First-principles data

At the r2SCAN ΔSCF level, an N atom (bonded to 1 N at 1.35 Å and 3 Ti at 1.94 to 2.20 Å; bonded to the added N; in the electrode's outer plane) at interstitial N (1.0 Å outside the electrode's outer plane) in a stack of amorphous Al2O3 film with TiN(001) top and bottom electrodes and 5.2 × 10¹⁴ cm⁻² of extra oxygen (remark: atoms' shifts narrowly missed their lab check; one small model of the interface; the stack has a lower, rebuilt form; includes a wider rearrangement of the stack; atoms move off their sites) shows a N 1s BE shift vs. the same atom without the defect of 1.39 eV.
According to r2SCAN, an Al-on-W substitution (AlW) in WSi2 (I4/mmm) has a relaxation volume in a 225-site supercell of 3.2 Å^3, a shortest defect–Si distance of 2.63 Å and a Bader charge on the Al point-defect atom of 2.12 e.
At the r2SCAN+rVV10 level, monoclinic Hf0.5Zr0.5O2, space group P21/c, with Ti substituted on 3.12% of the cation sublattice (zero stress, one Zr16Hf15TiO64 special quasirandom structure (SQS)) shows a mean strain-clamped static permittivity, electronic plus ionic of 19.2, a lowest principal low-frequency permittivity at constant strain, electronic plus ionic of 15.5, an ε2^S (static, ε1^S ≤ ε2^S ≤ ε3^S, principal values) of 20.1 and a largest principal static dielectric constant at fixed strain of 21.9.
At the optB88-vdW//rev-vdW-DF2 level, SiH4* → SiH3* + H* on Si-terminated C54-TiSi2(111) with 7.3 Cl/nm² preadsorbed (slab cell with a surface area of 1.36 nm²) (remark: the same calculation in rev-vdW-DF2 missed its lab check on clean surfaces' barriers; the layer has a lower arrangement that the search missed; the surface itself rearranges; counts from the reactant's rearranged layer; the top may be too high, as its layer is in a higher form than the reactant's; may include a further rebuilding of the surface; the clean surface's value is doubtful; it binds differently on the clean surface) shows a coverage-induced shift of the transition-state energy from its clean-surface value, both relative to the gas phase of 0.65 eV.
According to r2SCAN, Mg-substituted wurtzite ZnO (33.3% cation-site substitution) (uniform switching path through layered-hexagonal, (0001) film, ε_biax = 0%, one quasirandom Zn32Mg16O48 cell) (remark: not checked against measurements) has a ferroelectric switching barrier of 204.1 meV per formula unit and an energy of the switched state referenced to the as-built state, dopants staying on the same sites of -0.1 meV per formula unit.
According to r2SCAN+rVV10, one H2O molecule in amorphous HfAl2O5 network (guest in the most stable position of one cell, its centre 0.94 Å from the nearest atom of the empty glass, nearest guest–host pair H–O at 1.38 Å) (remark: not checked against measurements; a learned potential made the glass; bonds of the glass change; for the intact gas, which may also react with the glass; counted from a lower form of the glass) has an E(host + dissolved gas) − E(host) − E(free gas) of -0.82 eV and a zero-point energy (ZPE) contribution to the energy of solution of 0.09 eV.
According to HSE06 on r2SCAN geometries, an O vacancy (charge +1; the missing O was bonded to 2 In and 1 Ga; nearest metals In at 2.0 Å, Ga at 2.0 Å, In at 2.1 Å, Ga at 3.3 Å and Zn at 3.5 Å) in amorphous InGaZnO4 (cooled at 3 K/ps) (remark: not checked against measurements; a learned potential made the glass; it may ionize in a larger cell; this form is never the stable one in HSE06) has a standard deviation of the complete electron paramagnetic resonance line shape from hyperfine coupling to indium, gallium and hydrogen nuclei of 388.2 mT, an rms EPR linewidth ΔB_rms (whole pattern, In, Ga and H hyperfine structure, top-contributing nucleus left out) of 93.7 mT and a spin PR (fraction of the ~170-atom supercell) of 0.047.
At the PBEsol on rescaled r2SCAN geometries level, TiN (Fm-3m) (remark: not checked against measurements) shows an area-normalised bulk conductance in the ballistic limit ([100] direction, 300 K) of 1.13 ×10¹⁵ S/m².
According to ωB97X-D3(BJ), the transition state for conversion of TiCl4 and H2O2 into Ti(OOH)Cl3 and HCl by homogeneous vapor-phase protonolysis (reaction path with 2S+1 = 1) has a magnitude of ν_imag of 742 cm-1 and a Hirshfeld charge of the first reactant fragment of -0.13 e.
At the TASK level, V_O–N complex near the a-Al2O3/a-In3GaZn2O8 interface (0.6 Å into the a-In3GaZn2O8 from interface 2) (remark: one site in one model; the same calculation in HSE06 missed its lab check) shows a defect level (0/-1) above EV of a-In3GaZn2O8 of 1.01 eV.
At the HSE06-D3//r2SCAN+rVV10 level, W(CO)6 on β-Si3N4(0001) with surface coverages of 6.0 NH2/nm² and 6.0 NH/nm² (adsorbed as the whole molecule, 0.67 per square nanometre) (remark: not checked against measurements; at best metastable, as a reacted form is lower in r2SCAN+rVV10) shows an adsorbate binding energy Eb (more negative = stronger binding) of -0.50 eV.
According to rev-vdW-DF2//r2SCAN+rVV10, the reaction N-H* + SiMe3(NMe2) → N-SiMe3* + HNMe2 (first ligand exchange) on alpha-cristobalite SiO2 (101) with NH2 sites at an areal density of 4.9 per nm² (in-plane supercell area 1.63 nm²) (remark: not checked against measurements; the surface is metastable, as it has a lower form) has an adsorption energy before reaction (negative if bound) of -0.58 eV, a reaction energy from separated reactants to separated products of -0.39 eV, an E_rxn with the gaseous product still adsorbed, relative to the separated reactants of -0.74 eV and a product desorption energy of 0.35 eV.
At the HSE06 level, H at an interstitial site in amorphous In-Ga-Zn oxide (In:Ga:Zn = 10:1:1 at. ratio) (177-atom model no. 7, EF = E_CBM, chemical potential from ½H2) (remark: a learned potential made the glass; not checked against measurements) shows a site-minimum formation energy, charge +1 of -1.41 eV and a minimum E_form over sites (q = -1, non-hydride structures omitted at q = -1) of 0.47 eV.
At the harmonic transition-state theory on r2SCAN+rVV10//rev-vdW-DF2 level, the reaction Ta((CH3)3CN)(N(CH3)2)* → Ta((CH3)3CN)* + N(CH3)2* on Al-terminated Al3Ta(110) (remark: the same calculation in rev-vdW-DF2 missed its lab check on barriers; an earlier saddle may be higher) shows a log₁₀ of the forward rate constant kf (s⁻¹) at 200 °C of -0.5, a log₁₀ of the forward rate constant kf (s⁻¹) at 300 °C of 1.8, a log₁₀ of the forward rate constant kf (s⁻¹) at 400 °C of 3.4 and a log10 of the backward rate constant in site⁻¹ s⁻¹ at 300 °C and unit coverages of 9.2.
At the r2SCAN+rVV10//rev-vdW-DF2 level, the balanced reaction 2 Ru(CO)5 + 3 SiH3N(CH3)2 → Ru2Si3 + 3 CH3NCH2 + 10 CO + 6 H2 (solid Ru2Si3, all other species gaseous) (remark: this method missed its lab check, putting depositions too far uphill) shows an E_elec(products) − E_elec(reactants) of 8.49 eV, a free energy of reaction, ΔGr, at 200 °C and a partial pressure of 1 bar for each gas of -1.43 eV, a free energy of reaction, ΔGr, at 300 °C and a partial pressure of 1 bar for each gas of -3.24 eV and a free energy of reaction, ΔGr, at 400 °C and a partial pressure of 1 bar for each gas of -5.05 eV.
At the ωB97M-V//ωB97X-D3(BJ) level, gaseous Nb(NtBu)Cl3 (name: (tert-butylimido)trichloroniobium) (remark: not checked against measurements) shows a VIE of 9.92 eV, an ionization energy (adiabatic) of 9.38 eV, a vertical electron affinity of 1.17 eV, an EA_ad of 1.78 eV and a first VDE of the corresponding monoanion of 2.25 eV.
According to DD-PBE0 on r2SCAN+rVV10 geometries, Ba-substituted perovskite SrTiO3 (1 Ba on Sr sites per 4 formula units) ((110) film, 0% epitaxial strain, Pm phase) (remark: not checked against measurements; for one orientation of the dopants) has a calculated band gap of 3.5 eV.
At the binary-encounter-Bethe (BEB) theory on Hartree-Fock orbitals with an ωB97M-V threshold level, gaseous IrF(CO)3 (name: tricarbonylfluoroiridium) (remark: not checked against measurements; Hartree-Fock's electronic state may differ from DFT's) shows a peak electron-impact total ionization cross section (TICS) of 13.5 Å² and an electron energy E_max at peak ionization cross section of 96 eV.
According to r2SCAN+rVV10, monoclinic Hf0.5Zr0.5O2, space group P21/c, with Si substituted on 6.25% of the cation sublattice (+3% biaxial strain relative to the polar phase's (001) plane, lowest-energy orientation for this phase, one Hf15Zr15Si2O64 SQS cell) (remark: not checked against measurements) has a calculated band gap (counting any defect levels) of 4.3 eV.
According to ωB97M-V//PBE0-D3(BJ), the gas-phase reaction Y(OiPr)3 → YH(OiPr)2 + Me2CO (remark: not checked against measurements) has a ΔH_rxn at 298 K of 224.3 kJ mol⁻¹, a reaction free energy at 298 K and 1 bar of 172 kJ mol⁻¹, a reaction free energy at 500 K and 1 bar of 136 kJ mol⁻¹ and a reaction free energy at 700 K and 1 bar of 99 kJ mol⁻¹.
At the rev-vdW-DF2//r2SCAN+rVV10 level, the removal of one surface atom as SiCl2(g) on Si(111), with one H on each top Si atom, after replacing 7.8 H per nm² by Cl (1.15 nm² cell) (remark: not checked against measurements; an upper bound) shows a minimum removal energy over the sites sampled, any ligands coming from the surface of 5.12 eV.
At the r2SCAN level, the 12 O atoms (those within 4 Å of the defect) at an O vacancy (charge 0; the missing O was bonded to 2 In and 1 Ga; nearest metals In at 1.7 Å, In at 1.9 Å, Ga at 2.3 Å, In at 3.3 Å and In at 3.7 Å) in a-InGaZnO (In:Ga:Zn = 3:1:2) (remark: not checked against measurements; a learned potential made the glass; it may ionize in a larger cell) shows an average initial-state O 1s core-level binding energy shift relative to the same atoms in the defect-free structure of -0.07 eV.
At the HSE06 (relaxed in HSE06) level, amorphous indium gallium oxide (1:1 In:Ga) with one O replaced by F (In–O bond distances of 2.05, 2.06 and 2.09 Å at this oxygen site before the defect is introduced) (remark: a learned potential made the glass; not checked against measurements; one site in one model) shows a reaction energy for filling the oxygen vacancy with ½F2 (charge state 0 → +1, Fermi level at the CBM, negative if favorable) of -3.77 eV and a reaction energy for filling the oxygen vacancy with ½F2 (charge state +2 → +1, Fermi level at the CBM, negative if favorable) of -5.05 eV.
At the r2SCAN-D4//ωB97X-D3(BJ) level, gaseous SiF3(SMe) (name: trifluoro(methanethiolato)silane) (remark: not checked against measurements) shows a VIE of 10.06 eV, an ionization energy (adiabatic) of 9.61 eV, an adiabatic EA with the anion optimized to a complex of weakly interacting fragments of 0.86 eV and a vertical detachment energy (VDE) of the anion as a loosely bound fragment complex of 4.12 eV.